* O1-NiO₂, sheet, 1-layer-thick film: PBE+D2 electron affinity 6.9 eV
* orthorhombic ordered Ge₀.₅Si₀.₅O₂(010) surface [Cmmm], 6.1 Å thick layer: HSE03 calculated band gap 4.1 eV
* Sr2TiMnO6 [P4/mmm]: DFT (LDA) (remark: not the ground state) net magnetic moment 0.3 μB per atom
* W2SSe3 [P3m1]: GFN1-xTB (tight binding) calculated widest gap near the Fermi level 1.404 eV, calculated gap between filled and empty levels 1.404 eV
* 6H-ZnS [P63mc], (10-10) surface, 11.1 Å film: CHGNet 0.3.0 (machine-learned potential) surface energy 0.6 J/m²
* MoReS4 [Pm], sheet, 1 layer: PET-OMat-S (machine-learned potential) (remark: doubtful: it includes the strain energy of another functional's geometry) formation energy -0.6 eV per atom
* rhombohedral Li₂HfMoO₆ (lithium hafnium molybdenum oxide) [R3], niobium substituting for molybdenum, 1/4 substitution: DFT-PBE net spin moment of the cell 0.999 μB, largest spin moment on one atom 0.138 μB
* CaIn2Si2 [P4mm]: MACE-MPA-0 (machine-learned potential) elastic constant C11 43.42 GPa, elastic constant C12 19.22 GPa, elastic constant C13 22.10 GPa, elastic constant C33 36.71 GPa, elastic constant C44 -4.55 GPa
* B4 MgO(11-20) surface, 5.0 Å thick layer: vdW-DF-C09 calculated band gap 2.8 eV [experiment: bulk MgO (rock-salt, Fm-3m): band gap 7.8 eV (approximate)]
* tetragonal Hf₃Ge₂ (hafnium germanide) [P4/mbm], (100) surface, 7.2 Å thick layer: DFT-PBE surface energy 2.1 J/m²
* cubic VCoSi (vanadium cobalt silicide) [F-43m], (110) surface, 11.5 Å thick layer: DFT-PBEsol work function 4.5 eV
* Cd3F2Cl4 [I4/mmm]: DFT-PBEsol density 3.557 g/cm³, mean distance to the nearest neighbour 2.330 Å, lattice constant a 7.557 Å, lattice constant c 8.453 Å, mean distance from Cl to its 3 nearest neighbours 2.619 Å
* orthorhombic CoNi₄Si₁₀ (cobalt nickel silicide) [Immm], neutral nickel-site vacancy (site 1 of 2), relative to the pure elements, supercell of 30 atoms: DFT (LDA) (remark: doubtful: it includes the strain energy of another functional's geometry) formation energy 2.8 eV
* orthorhombic FeNiB (iron nickel boride) [Fmmm]: DFT (LDA) net magnetic moment 0.6 μB per atom
* tetragonal Au₄Al₅Zn₃ intermetallic [P-42m], neutral oxygen in an interstitial position, relative to the pure elements, supercell of 24 atoms: DFT (r2SCAN) (remark: doubtful: it includes the strain energy of another functional's geometry) formation energy -2.3 eV
* hexagonal Ru₃Ga intermetallic [P6₃/mmc], (0001) surface, 8.7 Å thick layer: DFT-PBE work function 4.7 eV
* orthorhombic PdNiGeSi(010) surface [Pmc2₁], 11.8 Å thick layer: DFT (LDA) density of states within about 0.2 eV of the Fermi level 0.419 states/eV per atom
* monoclinic In₂Ge₂O₇(110) surface, 15.7 Å thick layer: DFT (r2SCAN) calculated smallest direct gap 2.551 eV [experiment: bulk In2Ge2O7 (C2/m): band gap 4.43 eV]
* tetragonal WRuO₄ (tungsten ruthenium oxide) [P-42₁m], (100) surface, 7.1 Å thick layer: DFT (r2SCAN) electron affinity 5.6 eV
* rhombohedral ordered Sn₀.₅Si₁.₅GeC [R3m]: GFN1-xTB (tight binding) density of states within about 0.4 eV of the Fermi level 0.136 states/eV per atom
* orthorhombic ordered Sn₀.₅Si₀.₅O₂ [C222₁], gallium substituting for tin, 1/4 substitution: SCAN net spin moment of the cell 1 μB, largest spin moment on one atom 0.146 μB
* orthorhombic MoW₂Al intermetallic [Imm2]: DFT (r2SCAN) volume 16 Å³ per atom
* Nb2CAs MAX phase [P63/mmc], B substituting for C, 25% B: DFT-PBE density of states within about 0.4 eV of the Fermi level 0.316 states/eV per atom
* LaTaN2O [Fmmm], Se substituting for N (6-fold site), 1 in 12: DFT-PBE (remark: doubtful: it includes the strain energy of another functional's geometry) substitution energy 2.6 eV